Calculated properties

Calculations on the (101) facet of Ba3HgMn4(SO4)8 [P1, No. 1] with r²SCAN+U yield a surface energy of 0.41 J/m².
With r²SCAN+rVV10, we obtain for the (100) facet of InGaAs2 [Pmn21, No. 31] an ionization potential of 5.15 eV.
Calculations on Na3LaAs2 [P-3m1, No. 164] with r2SCAN yield a shear modulus of 29 GPa and a Young's modulus of 70 GPa.
Calculations on the (010) facet of GaSiAs [Pmn21, No. 31] with the study of adsorption in HSE06+D4 (starting from r²SCAN's structures) yield an adsorption energy of O by HSE06+D4 of 1.18 eV, an adsorption energy of S by HSE06+D4 of -0.27 eV and an adsorption energy of O less that of S by HSE06+D4 of 1.45 eV.
With r2SCAN, we obtain for ZnV2O4(OH)2 [Pnma, No. 62] (remark: the magnetic order is undecided) a largest atomic moment of 0.68 μB, a magnetisation of 0.00 T and a lead of parallel spins over the best other order of -18 meV per magnetic atom.
With r2SCAN, we obtain for MgHfO3 [R-3] a density of 7.27 g/cm³, an energy above competing phases of 56 meV/atom and a cohesive energy of 6.73 eV/atom.
With r2SCAN, we obtain for ScTaW2C4 [Pmmn, No. 59] a shear modulus of 230 GPa and a Young's modulus of 557 GPa.
Calculations on CsTl2Bi2Ta3O12 [R-3m, No. 166] with r2SCAN yield a net magnetic moment of 0.00 μB per atom.
With r2SCAN, we obtain for Hf3ReOsHg2 [Cmcm, No. 63] a net magnetic moment of 0.00 μB per atom.
With r2SCAN, we obtain for Sc3W2Si4 [Pnma, No. 62] a formation energy of -0.64 eV per atom.
With r2SCAN, we obtain for Ca9As2Se6 [Cmcm] a formation energy of -2.00 eV per atom.
Calculations on the (110) facet of beta-magnesium molybdate with r²SCAN+rVV10 yield an ionization potential of 7.16 eV.
With r2SCAN, we obtain for scheelite-type lead(II) molybdate a hole self-trapping energy of 0.18 eV and a depth of the self-trapped hole's level of 1.27 eV.
Calculations on YZrGe2 [Amm2, No. 38] with r²SCAN+rVV10 yield a mean energy of a set of vacancies of 1.93 eV.
With r2SCAN, we obtain for the (01-18) surface of Ti2Be2C3 [R-3m] a work function of 4.45 eV.
Calculations on Mg2In2N3 [P-3m1] with r2SCAN yield a formation energy of -0.42 eV per atom.
With r²SCAN+U, we obtain for Zn5Ni24FeO30 [C2/m] a largest atomic moment of 3.41 μB, a magnetisation of 0.08 T and a lead of parallel spins over the best other order of -84 meV per magnetic atom.
Calculations on Pb2Sc7N6 [P63/mmc] with r²SCAN+rVV10 yield a formation energy of -1.82 eV per atom.
With the study of doping limits (r²SCAN, against HSE06's band edges), we obtain for KSnP [P63mc, No. 186] a p-type doping limit above the valence-band top of -0.81 eV and a n-type doping limit below the conduction-band bottom of -0.07 eV.
Calculations on zirconium dialuminide [P6/mmm, No. 191] with r2SCAN yield an energy above competing phases of 115 meV/atom and a states at Fermi level of 0.35 per eV per atom.
Calculations on the point defect O_i in NbGa2 [Cmmm, No. 65] with r2SCAN yield a change of the cell's net moment with one O atom added of 0.00 μB.
With r²SCAN+rVV10, we obtain for Tl3Si26 [R3m, No. 160] a formation energy of 0.04 eV per atom.
With r2SCAN, we obtain for Gd3BiO6 [P-3m1, No. 164] a shear modulus of 40 GPa and a Young's modulus of 109 GPa.
Calculations on Rb2CuNbTe4 [C2, No. 5] with r²SCAN+rVV10 yield a bulk modulus of 18 GPa.
With r2SCAN, we obtain for RbSc2Ti3N6 [P-3m1] a bulk modulus of 188 GPa.
With r2SCAN, we obtain for PdBi [P63/mmc] a bulk modulus of 100 GPa.
With HSE06, we obtain for TlLaMo2O8 [I-4] a net magnetic moment of 0.00 μB per atom.
With r²SCAN+rVV10, we obtain for Al3AsSe3 [Cmc21, No. 36] a formation energy of -0.87 eV per atom.
With r²SCAN+rVV10, we obtain for CsNi25Sn5Te10 [P4/m] a formation energy of -0.09 eV per atom.
Calculations on CaLa2SnO6 [R-3, No. 148] with r2SCAN yield a volume of 14.5 Å³ per atom.
With r2SCAN, we obtain for Ta2Ru [P4/mmm] a density of 15.57 g/cm³, a cohesive energy of 7.72 eV/atom and a states at Fermi level of 0.694 per eV per atom.
Calculations on AgZr3Te6 [P-31m, No. 162] with r2SCAN yield a net magnetic moment of 0.00 μB per atom.